DFT results

1. CuAu2InO6 (C2/c): r²SCAN+rVV10 hole mass (at 7° from a) 2.8 m_e, hole mass (along b) 3.6 m_e, hole mass (at 7° from the normal to the ab plane) 6.7 m_e
2. RbGdBeS3 (No. 63): r²SCAN+rVV10 hole mass (along a) 0.40 m_e, hole mass (along b) 6.1 m_e, hole mass (along c) 13 m_e
3. BaCuF6 (No. 2): r²SCAN hole mass (along [1−1−1]) 3.1 m_e, hole mass (at 8° from [110]) 34 m_e
4. IrGa3 (P42/mnm): r²SCAN hole mass (in the ab plane) 2.3 m_e, hole mass (along c) 0.34 m_e
5. KEuPS4 (P21/m): r²SCAN+rVV10 hole mass (along b) 20 m_e
6. SrZrF6 (No. 67): r²SCAN hole mass (along a) 2.3 m_e, hole mass (along c) 4.8 m_e, hole mass (along b) 7.7 m_e
7. CsLiOsCl6 (No. 149): r²SCAN+rVV10 hole mass (in the ab plane) 9.0 m_e, hole mass (along c) 24 m_e
8. NaYCoWO6 (No. 4): r²SCAN+U hole mass (at 9° from c) 2.3 m_e, hole mass (along b) 6.4 m_e, hole mass (at 9° from the normal to the bc plane) 8.6 m_e
9. Na2BeO2 (No. 14): r²SCAN hole mass (at 8° from [10−1]) 8.8 m_e, hole mass (along b) 28 m_e, hole mass (at 22° from [101]) 39 m_e
10. Ag2Pb2NpO6 (No. 12): r²SCAN hole mass (at 7° from c) 38 m_e
11. CsNbMoO6 (No. 143): r²SCAN hole mass (in the ab plane) 4.0 m_e, hole mass (along c) 4.1 m_e
12. C28H46Ni (P-1): r²SCAN+rVV10 hole mass (at 2° from [1−10]) 6.8 m_e, hole mass (at 8° from c) 17 m_e
13. K2CdCr2O8·2H2O (No. 2): r²SCAN hole mass (at 9° from a) 2.5 m_e, hole mass (at 22° from the normal to the ac plane) 3.8 m_e, hole mass (at 9° from [01−1]) 6.2 m_e
14. FrK2Br3 (No. 164): r²SCAN+rVV10 hole mass (in the ab plane) 3.8 m_e, hole mass (along c) 3.2 m_e
15. PbCPH6Cl3 (No. 6): r²SCAN+rVV10 hole mass (along b) 0.28 m_e, hole mass (at 2° from [10−1]) 0.33 m_e, hole mass (at 2° from [101]) 0.37 m_e
16. CuPdCl6 (No. 12): r²SCAN+rVV10 hole mass (along [101]) 0.74 m_e, hole mass (along [10−1]) 2.4 m_e
17. PaSe2BrCl (P-1): r²SCAN+rVV10 hole mass (at 18° from the normal to the ac plane) 1.8 m_e, hole mass (at 14° from a) 9.9 m_e
18. YOs3O9 (P21/m): r²SCAN hole mass (at 2° from [101]) 1.9 m_e, hole mass (along b) 3.3 m_e, hole mass (at 23° from [10−1]) 34 m_e
19. VSbSe4 (No. 12): r²SCAN+rVV10 hole mass (at 3° from the normal to the bc plane) 0.19 m_e, hole mass (along b) 1.6 m_e, hole mass (at 3° from c) 2.9 m_e
20. K5NpS6 (No. 12): r²SCAN+rVV10 hole mass (at 9° from c) 2.8 m_e, hole mass (at 9° from the normal to the bc plane) 4.8 m_e, hole mass (along b) 16 m_e
21. SeS (No. 1): r²SCAN+rVV10 hole mass (at 5° from [011]) 0.35 m_e, hole mass (at 15° from a) 0.64 m_e, hole mass (at 18° from the normal to the ac plane) 1.7 m_e
22. Rb4MgCl6 (No. 167): r²SCAN+rVV10 hole mass (in the ab plane) 20 m_e, hole mass (along c) 47 m_e
23. NaCrTiO4 (No. 74): r²SCAN+U hole mass (along b) 6.4 m_e, hole mass (along a) 8.6 m_e
24. K2GeBr2Cl2 (I4/mmm): r²SCAN+rVV10 hole mass (in the ab plane) 0.12 m_e